Calculated properties

[MS0] O4 Sn3 Zn1 (#38): electron band mass = 0.36 mₑ
[PET-OMAD-S (machine-learned potential)] Mg7 S2 Se3 Te2 (#160): K0 = 43 GPa
[r2SCAN] BaHgAsH (P4/nmm): volume per atom = 23.1 Å3/atom
[r2SCAN] Al1 Ga1 N3 Sc1 (#107): cell length a = 3.056 Å, unit-cell parameter c = 12.65 Å, ρ = 5.165 g/cc, average nearest-neighbor distance ⟨dNN⟩ = 2.029 Å, minimum first-shell distance around Al = 1.977 Å, largest Al–ligand distance in the first coordination shell = 2.161 Å
[r2SCAN] Cd1 Mg4 S1 Se4 (#119) (remark: without LO-TO splitting): highest Γ-point phonon frequency = 356 cm⁻¹
[PBEsol] Hg2 Pb1 S4 Zn1 (#121): shear sound speed (polycrystalline) = 1.102 km s⁻¹, Debye temperature ΘD from the average sound velocity = 126.8 K
[r2SCAN] Co1 Ga1 Ru1 Ti1 (#216), at 8 GPa: minimum optical phonon frequency ω_min at the Γ point (imaginary modes negative) = 242.9 cm⁻¹
[HSE06+D3(BJ)] antimony sulfochloride (#156): volume per atom = 25.2 Å3/atom
[PBEsol] Au2 Na1 Rb1 S1 Se1 (#38): volume per atom = 28.2 Å3/atom
[r2SCAN] Ag1 Cu1 (#166), on the lattice of PtCu: (ρλ)_ab = 7.308 10⁻¹⁶ Ω m², c-axis resistivity scaling figure of merit (ρ0λ) = 7.802 10⁻¹⁶ Ω m²
[WC] Br1 C2 K1 N2 (#12) (remark: without LO-TO splitting): highest Γ-point phonon frequency = 2111 cm⁻¹
[HSE06] Au7 Co1 (#225) (remark: not the ground state): ΔEf = -0.02 eV/atom
[PBEsol] ordered Mg₀.₇₅Hg₀.₂₅Se (#65): volume per atom = 21.2 Å3/atom
[r2SCAN] Be3ZnSe4 (P-43m), +1.5% biaxial strain in the (110) plane: energy relative to the unstrained structure = 4.124 meV per atom, ⟨σ∥⟩ (tension positive) = 2.399 GPa
[HSE06] As2 Ga3 In3 P2 Sb2 (#8): volume per atom = 26.6 Å3/atom
[r2SCAN] Mo1 Nb1 Rh1 Ta1 (#216): average DOS within approximately ±0.2 eV of the Fermi level = 0.938 states/eV per atom, average vF = 3.677 10⁵ m/s, direction-averaged ωp = 5.284 eV, orientation-averaged ρλ product = 8.152 10⁻¹⁶ Ω m²